low-density amorphous structure of InGaZnO$_{4}$ at 5.53 grams per cubic centimetre, In atom (neighbours O at 2.11, 2.14, 2.16, 2.26, 2.27 and 2.35 Å; nearest metal Zn at 3.00 Å; 5.82 Å from the defect) at an O vacancy holding one H (charge 0; as H on metal; the missing O was bonded to 1 Ga and 2 Zn; nearest metals Zn at 1.6 Å, Zn at 1.8 Å, Ga at 2.2 Å, Zn at 3.3 Å and Ga at 3.3 Å) / LAK on r2SCAN geometries (remark: a learned potential made the glass; this form is never the stable one in HSE06) / net s spin on the atom (in its PAW sphere) 0.001 electrons / net p spin on the atom (in its PAW sphere) 0.001 electrons / net d spin on the atom (in its PAW sphere) 0.001 electrons